Calculated properties

Calculations on rhombohedral tungsten molybdenum sulfide WMoS4 (R3m) with mBJ yield a hole mass (harmonic mean over directions) of 0.675 m_e.
Calculations on orthorhombic WSi2C3 (Imm2) with rSCAN (remark: doubtful: it includes the strain energy of another functional's geometry) yield an energy of formation of 0.21 eV/atom.
Calculations on monoclinic Sn6SSe3Te2 (Pm) with DFT-PBEsol yield an energy of formation of -0.39 eV/atom.
With MACE-MPA-0 (machine-learned potential), we obtain for orthorhombic tantalum niobium carbide TaNb2C3 (Cmmm) a lowest optical phonon at the zone centre (negative if imaginary) of 113.9 cm⁻¹.
With PET-OMat-S (machine-learned potential), we obtain for orthorhombic BaCoOSe (Cmcm) ((001) plane strained biaxially by -1.2%) an energy relative to the unstrained cell of 2.498 meV/atom and a mean in-plane stress, positive in tension of -1.538 GPa.
Calculations on titanium nitride with DFT-PBEsol yield a density of states within about 0.2 eV of the Fermi level of 0.401 states/eV per atom, a mean Fermi velocity of 7.377 10⁵ m/s, a shear modulus (Hill average) of 197.3 GPa, a Young's modulus (Hill average) of 485.9 GPa, an elastic constant C11 of 640.4 GPa and an elastic constant C12 of 131.5 GPa. In the lab, it shows a shear modulus of 176.2 GPa, a Young's modulus of 440 GPa, a C11 of 625 GPa (cubic) and a C12 of 165 GPa (cubic).
With PBE+D3(BJ), we obtain for hexagonal hafnium vanadium sulfide HfVS4 (P-6m2) ((0001) plane strained biaxially by -0.8%) a strain normal to the (0001) plane of 0.357 %.
Calculations on α-cesium lead iodide (Pm-3m) (under an applied pressure of 4 GPa) with PBE+D3(BJ) yield a lowest optical phonon at the zone centre (negative if imaginary) of -38.14 cm⁻¹.
With DFT-HSE06, we obtain for tetragonal magnesium titanate (P4mm) (under an applied pressure of 10 GPa) a computed smallest direct gap of 4.924 eV. Experimentally, MgTiO3 (geikielite, R-3) at ambient pressure has a band gap of 3.7 eV.
Calculations on monoclinic HfSiN2O (Cm) with DFT-PBEsol (remark: doubtful) yield a hole mass (harmonic mean over directions) of 1.440 m_e.
Calculations on an atomically thin sheet of Sn2S3Se with HSE06@PBE (remark: doubtful) yield an electron affinity of 4.84 eV.
With DFT-r2SCAN, we obtain for tetragonal CoAgAl2 intermetallic (P4/mmm) (FM state) a density of states within about 0.4 eV of the Fermi level of 0.248 states/eV per atom, a spin polarisation near the Fermi level of 17.03 % and a largest spin moment on one atom of 0.719 μB.
Calculations on monoclinic tantalum niobium antimonide TaNbSb2 (C2) with DFT-PBE yield a volume of 21.4 Å³/atom.
Calculations on orthorhombic PdPtNi2 intermetallic (Pmm2) with DFT-r2SCAN yield a density of states within about 0.2 eV of the Fermi level of 1.269 states/eV per atom, a mean Fermi velocity of 2.581 10⁵ m/s, a spin polarisation near the Fermi level of -79.44 % and a largest spin moment on one atom of 0.910 μB.
Calculations on orthorhombic MnPdNi2 intermetallic (Pmmm) (lattice fixed to that of MnFeNi2) with DFT (LDA) yield a net moment of 0.00 μB/atom.
Calculations on orthorhombic nickel zinc oxide Ni4ZnO5 (Immm) ((001) plane strained biaxially by -1.5%) with DFT-PBEsol yield a density of states within about 0.2 eV of the Fermi level of 0.664 states/eV per atom, a spin polarisation near the Fermi level of -17.82 %, a largest spin moment on one atom of 1.311 μB, an energy relative to the unstrained cell of 2.365 meV/atom and a mean in-plane stress, positive in tension of -2.564 GPa.
With DFT-PBE, we obtain for tetragonal HfZrSi2O8 (I-4m2) ((001) plane strained biaxially by +1.6%) an energy relative to the unstrained cell of 5.851 meV/atom and a mean in-plane stress, positive in tension of 5.111 GPa.
Calculations on Rb2TaNbO6 (P4/mmm) with PBE0@PBE yield a computed smallest direct gap of 4.517 eV.
With DFT-HSE06, we obtain for YSc2InN4 (P2/m) (+3.6% biaxial strain in the (001) plane) a computed smallest direct gap of 1.763 eV.
With HSEsol, we obtain for LaCuTi2O6 (P4/mmm) a computed band gap of 2.95 eV.
Calculations on monoclinic tantalum niobium carbide Ta3Nb2C5 (C2/m) with vdW-DF yield a density of states within about 0.2 eV of the Fermi level of 0.336 states/eV per atom.
With DFT-PBE, we obtain for tetragonal CsPbBr2I (P4/mmm) (+1.6% equibiaxial strain in (100), other strain components zero) a computed smallest direct gap of 1.418 eV.
Calculations on an atomically thin sheet of SnGeSeTe (uniaxially strained by +1.6% along a shortest lattice vector, transverse dimensions unchanged) with HSE06@PBE yield a computed smallest direct gap of 1.030 eV.
Calculations on monoclinic In8P3As5 (Pm) (Pm-ordered, unlike-pair fraction 33%) with DFT-HSE06 yield a computed band gap of 0.70 eV.